DFT results

TiMo$_{3}$S$_{4}$Se$_{4}$ in P3m1, No. 156, neutral S-site vacancy (V$_{\mathrm{S}}$) (site 1 of 4), 36-atom supercell, elemental reference states | rVV10 | E$_{f}$ 3.26 eV
Sr$_{2}$Pd$_{2}$Ag in P4/mbm, No. 127 | DFT-PBEsol | C$_{44}$ 28.48 GPa | Poisson's ratio (Hill) 0.350 | polycrystalline longitudinal sound velocity 3.392 km/s | polycrystalline shear wave velocity 1.628 km/s | elastic Debye temperature θ$_{D}$ 189.8 K
Ga$_{7}$PAs$_{2}$Sb$_{4}$ in Imm2, No. 44 | CAM-B3LYP | calculated largest energy gap near the Fermi level 2.975 eV | calculated E$_{LUMO}$ − E$_{HOMO}$ 2.975 eV
ScCo$_{2}$ZnGe$_{2}$ in P$\bar{3}$m1, No. 164, Ga atom occupying a Zn lattice site (Ga$_{\mathrm{Zn}}$), on 1 of 6 sublattice sites | DFT (LDA) | density of states within about 0.4 eV of the Fermi energy 0.664 states/eV per atom
A15 Ta3Au in Pm-3n, Fe substituting for Au, 1 in 8 | MACE-MPA-0 (machine-learned potential) | substitutional energy 0.30 eV
Ge$_{2}$N$_{2}$O in Cm, No. 8, Se atom occupying a Ge lattice site (Se$_{\mathrm{Ge}}$), on 1 of 12 sublattice sites | DFT-r2SCAN | substitutional energy 4.99 eV
TiCu4 in I4/m, (100) surface, 8.7 Å film | DFT (LDA) | WF 4.82 eV
L12 TaRh$_{3}$, In atom occupying a Ta lattice site (In$_{\mathrm{Ta}}$), on 1 of 8 sublattice sites | DFT-PBEsol (remark: doubtful) | substitutional energy 1.72 eV
Hf$_{2}$Co$_{3}$Ge in P6$_{3}$/mmc, No. 194 | DFT-r2SCAN | cell volume per atom 13.7 Å³/atom
YScAsTe in Cm, No. 8 | r2SCAN+D3(BJ)-ATM+SOC | calculated VBM–CBM gap 0.00 eV
NaAg4Cl5 in I4/mmm, (100) surface, 3.9 Å film | mTASK | calculated minimum direct energy gap 3.783 eV
RuNi$_{4}$Al$_{5}$(110) slab in C2/m, No. 12, 7.7-Å-thick slab | TM | density of states within about 0.2 eV of the Fermi energy 0.503 states/eV per atom
BaAgF$_{5}$ in P$\bar{1}$, No. 2 | vdW-DF2 (remark: doubtful: it includes the strain energy of another functional's geometry) | enthalpy of formation -2.54 eV/atom
Mo7W2Ir3Pt3Al9 in P1 | PET-OMAD-S (machine-learned potential) | compression modulus 213 GPa
Sr$_{2}$Au$_{3}$Zn$_{4}$Al in P$\bar{4}$m2, No. 115, neutral Sr-site vacancy (V$_{\mathrm{Sr}}$), 30-atom supercell, elemental reference states | AM05 (remark: doubtful: it includes the strain energy of another functional's geometry) | E$_{f}$ 3.71 eV
La$_{2}$Pd$_{2}$Ge(101) slab in P4/mbm, No. 127, 10.6-Å-thick slab | vdW-DF3-opt1 (remark: doubtful: it includes the strain energy of another functional's geometry) | surface energy σ 1.17 J m⁻²
Ca$_{2}$La$_{2}$Ir$_{8}$As$_{7}$P in I4mm, No. 107 | DFT-PBEsol | density of states within about 0.4 eV of the Fermi energy 0.486 states/eV per atom
Ir$_{5}$InAl$_{4}$(101) slab in P4/mmm, No. 123, 8.8-Å-thick slab | DFT-HSE06 (remark: doubtful: it includes the strain energy of another functional's geometry) | surface energy σ 2.73 J m⁻²
ErCu2Si2 in I4/mmm | SOGGA | density of states within about 0.2 eV of the Fermi energy 2.257 states/eV per atom | spin polarisation of the electronic states near the Fermi level -88.25 % | largest local magnetic moment (spin contribution) 2.521 μ_B
MgI$_{2}$ in R$\bar{3}$m, No. 166 | r2SCAN+rVV10 | m$_{e}$* 0.59 m_e
Ni$_{2}$CuIn in I$\bar{4}$m2, No. 119 | PET-OMat-S (machine-learned potential) | C$_{44}$ 61.11 GPa | Poisson's ratio (Hill) 0.374 | polycrystalline longitudinal sound velocity 4.551 km/s | polycrystalline shear wave velocity 2.039 km/s | elastic Debye temperature θ$_{D}$ 288.8 K
Ba$_{5}$SeS$_{3}$Te in Cm, No. 8 | DFT-r2SCAN (remark: doubtful) | m$_{h}$* (harmonic average over directions) 0.592 m_e
Li$_{4}$RuH$_{6}$ in R$\bar{3}$c, No. 167, neutral antisite Ru on the Li sublattice (Ru$_{\mathrm{Li}}$) (8-fold site), 44 atoms per supercell | DFT-HSE06 | calculated E$_{LUMO}$ − E$_{HOMO}$ 1.276 eV | net spin magnetization integrated over the cell 1 μ_B | largest local magnetic moment (spin contribution) 0.520 μ_B
HfTiPd4 in Cmmm | DFT-r2SCAN | density of states within about 0.4 eV of the Fermi energy 0.576 states/eV per atom | formation energy referenced to the I4/mmm phases of TiPd$_{2}$ and HfPd$_{2}$ 9.853 meV/atom
Ca$_{2}$MnI$_{6}$, Br atom occupying an I lattice site (Br$_{\mathrm{I}}$) in a sheet, on 1 of 24 sublattice sites | DFT-PBEsol | substitutional energy -0.50 eV
La$_{6}$IrCo(10$\bar{1}$0) slab in R$\bar{3}$, No. 148, 7.8-Å-thick slab | vdW-DF-C09 | density of states within about 0.2 eV of the Fermi energy 1.264 states/eV per atom
Ti$_{4}$TaRu$_{5}$(110) slab in P4/mmm, No. 123, 6.5-Å-thick slab | r2SCAN+SOC | surface energy σ 2.71 J m⁻²
MgTl$_{2}$Cl$_{4}$(001) slab in C2/m, No. 12, 15.1-Å-thick slab | DFT-r2SCAN | surface energy σ 0.12 J m⁻²
YNiAl$_{4}$Ge$_{2}$(11$\bar{2}$0) slab in R$\bar{3}$m, No. 166, 8.1-Å-thick slab | DFT-HSE06 (remark: doubtful: it includes the strain energy of another functional's geometry) | surface energy σ 1.37 J m⁻²
monazite-type LaAsO$_{4}$, neutral O-site vacancy (V$_{\mathrm{O}}$) (site 4 of 4), 24 atoms per supercell | DFT-HSE06 | calculated largest energy gap near the Fermi level 5.200 eV | calculated E$_{LUMO}$ − E$_{HOMO}$ 5.200 eV
MgCo4Ga3 in R-3m, (11-20) surface, 10.1 Å film | DFT-PBEsol | density of states within about 0.2 eV of the Fermi energy 0.899 states/eV per atom
MnFeZnAl in Pmmm, No. 47 | DFT-PBEsol | density of states within about 0.4 eV of the Fermi energy 0.642 states/eV per atom | spin polarisation of the electronic states near the Fermi level -38.69 % | G$_{VRH}$ 63.11 GPa | Young's modulus E in the Hill approximation 165.7 GPa | largest local magnetic moment (spin contribution) 2.576 μ_B | formation energy referenced to the P4/mmm phases of Fe$_{2}$ZnAl and Mn$_{2}$ZnAl -11.15 meV/atom